DFT results

La3Al4Ge2 (space group P-62m); DFT-PBEsol; mean density of states in a window of roughly ±0.2 eV centred on EF: 0.368 states/eV per atom; shear modulus (VRH average): 41.51 GPa; VRH-averaged elastic modulus E: 104.8 GPa; second-order elastic constant C11: 108.3 GPa; second-order elastic constant C12: 50.79 GPa; second-order elastic constant C13: 54.56 GPa
tetragonal In3AuSb4 (space group I-42m, #121); MS-PBEl; mean density of states in a window of roughly ±0.2 eV centred on EF: 0.506 states/eV per atom
L12 MnNi3, +2% [110] uniaxial strain; HSE12s (remark: doubtful: the cell isn't fully relaxed); mean density of states in a window of roughly ±0.2 eV centred on EF: 0.248 states/eV per atom; electron spin polarization in an energy window around EF: 10.06 %; maximum site-projected spin moment: 4.327 μB; total energy per atom referenced to zero strain: -181.6 meV/atom; axial stress under uniaxial loading (tensile positive): -4.732 GPa; vs measured: unstrained MnNi3 (Pm-3m): ordered moment = 3.2 μB (for Mn, ordered alloy)
cubic WIr3 (space group Pm-3m, #221); r2SCAN+rVV10; mean density of states in a window of roughly ±0.2 eV centred on EF: 0.668 states/eV per atom; ⟨vF⟩: 4.755 10⁵ m/s
tetragonal CaMgIn (space group P4/nmm, #129), P = 4 GPa; DFT-PBEsol; mean density of states in a window of roughly ±0.2 eV centred on EF: 0.401 states/eV per atom
TiCu2 (space group P6/mmm); DFT (r2SCAN); mean density of states in a window of roughly ±0.2 eV centred on EF: 0.661 states/eV per atom; ⟨vF⟩: 4.264 10⁵ m/s; shear modulus (VRH average): 62.38 GPa; VRH-averaged elastic modulus E: 164.1 GPa; second-order elastic constant C11: 271.6 GPa; second-order elastic constant C12: 112.8 GPa
W3TiC4 (space group Cmm2); DFT (r2SCAN); mean density of states in a window of roughly ±0.2 eV centred on EF: 0.602 states/eV per atom
orthorhombic Ca2Pd4SiGeBi2 (space group Amm2, #38); vdW-DF-cx; mean density of states in a window of roughly ±0.2 eV centred on EF: 0.479 states/eV per atom
tetragonal LiRh2NiC (space group P4/mmm, #123), constrained to the MgRh2NiC lattice; hybrid DFT (HSE06); mean density of states in a window of roughly ±0.2 eV centred on EF: 0.252 states/eV per atom; electron spin polarization in an energy window around EF: -30.00 %; maximum site-projected spin moment: 0.870 μB
rhombohedral Ta2ZnC (space group R3m, #160); DFT-PBEsol; mean density of states in a window of roughly ±0.2 eV centred on EF: 0.360 states/eV per atom; ⟨vF⟩: 3.045 10⁵ m/s
V3Re5 (space group P4/mmm); BLYP; mean density of states in a window of roughly ±0.2 eV centred on EF: 0.870 states/eV per atom
TiVGe (space group P-62m); DFT (LDA); mean density of states in a window of roughly ±0.2 eV centred on EF: 1.291 states/eV per atom; electron spin polarization in an energy window around EF: 12.53 %; maximum site-projected spin moment: 0.244 μB
orthorhombic PdTeSe (space group Pmn21, #31); SG4; mean density of states in a window of roughly ±0.2 eV centred on EF: 0.526 states/eV per atom
monoclinic Be2Pb2BiSb3 (space group C2, #5); hybrid DFT (HSE06); mean density of states in a window of roughly ±0.2 eV centred on EF: 0.059 states/eV per atom
Ta2AlC MAX phase, biaxial ε∥ = -1.2%, (10-10) plane; DFT (r2SCAN); mean density of states in a window of roughly ±0.2 eV centred on EF: 0.311 states/eV per atom; total energy per atom referenced to zero strain: 5.130 meV/atom; average in-plane normal stress (+ tensile, − compressive): -4.856 GPa
cubic YRhPdZn (space group F-43m, #216); PBEsol+SOC; mean density of states in a window of roughly ±0.2 eV centred on EF: 0.527 states/eV per atom; ⟨vF⟩: 4.204 10⁵ m/s
trigonal Pd3AgCu2 (space group P-3m1, #164), sheared by +3.6% between the [11-20] and [0001] axes; r2SCAN+SOC; mean density of states in a window of roughly ±0.2 eV centred on EF: 0.449 states/eV per atom
NiGe (space group P213); LDA (VWN) (remark: doubtful: the average over energy may be far from the value at the Fermi level itself, and can even change the other way); mean density of states in a window of roughly ±0.2 eV centred on EF: 0.426 states/eV per atom
Pd5Sn (space group R32); optB88-vdW; mean density of states in a window of roughly ±0.2 eV centred on EF: 0.669 states/eV per atom
cubic CeAu2Al (space group Fm-3m, #225), constrained to the CeAu2In lattice; DFT (LDA) (remark: doubtful: the average over energy may be far from the value at the Fermi level itself, and can even change the other way); mean density of states in a window of roughly ±0.2 eV centred on EF: 1.788 states/eV per atom
hexagonal In2N (space group P63mc, #186); DFT (r2SCAN); mean density of states in a window of roughly ±0.2 eV centred on EF: 0.211 states/eV per atom
hexagonal Si3C (space group P63mc, #186), constrained to the Ge3C lattice; DFT (LDA); mean density of states in a window of roughly ±0.2 eV centred on EF: 0.155 states/eV per atom
hexagonal Ni6GeSi2 (space group P-6, #174), constrained to the Pd6GeSi2 lattice; DFT (r2SCAN); mean density of states in a window of roughly ±0.2 eV centred on EF: 0.393 states/eV per atom
RhPtZnIn (space group Pmmm); MS0; mean density of states in a window of roughly ±0.2 eV centred on EF: 0.273 states/eV per atom; ⟨vF⟩: 6.529 10⁵ m/s
Ta2WNb2 (space group I4mm); optB88-vdW; mean density of states in a window of roughly ±0.2 eV centred on EF: 1.163 states/eV per atom
tetragonal Gd2BiO2 (space group I4/mmm, #139); DFT-PBEsol; mean density of states in a window of roughly ±0.2 eV centred on EF: 0.140 states/eV per atom; electron spin polarization in an energy window around EF: -10.67 %; maximum site-projected spin moment: 6.830 μB
orthorhombic Ca2P (space group Pnnm, #58); HSE12s; mean density of states in a window of roughly ±0.2 eV centred on EF: 0.716 states/eV per atom
BaRhZn2 (space group R-3m); WC; mean density of states in a window of roughly ±0.2 eV centred on EF: 0.527 states/eV per atom
orthorhombic Sr2Zn4AlGaGe2 (space group Amm2, #38); hybrid DFT (HSE06); mean density of states in a window of roughly ±0.2 eV centred on EF: 0.196 states/eV per atom
Sr3Fe2O5 (space group Immm), at 6 GPa; v2-sregTM (remark: doubtful: the cells may be in different spin or electronic states, so their differences needn't come from the stated change); mean density of states in a window of roughly ±0.2 eV centred on EF: 0.358 states/eV per atom; electron spin polarization in an energy window around EF: -34.56 %
Ru5GeSi4 (space group P4/mmm); DFT-PBEsol (remark: doubtful: the k-mesh, or the interpolation on it, may be too coarse); mean density of states in a window of roughly ±0.2 eV centred on EF: 0.100 states/eV per atom
tetragonal ZnYSn2 (space group P4/mmm, #123); r2SCAN-L; mean density of states in a window of roughly ±0.2 eV centred on EF: 0.473 states/eV per atom; ⟨vF⟩: 6.891 10⁵ m/s